Within GFN1-xTB (tight binding), SiC (P-6m2) is found to have an average DOS within approximately ±0.2 eV of the Fermi level of 0.404 states/eV per atom, an avg. Fermi velocity vF of 5.701 10⁵ m/s and an energy relative to the R3m phase of 1357 meV atom⁻¹.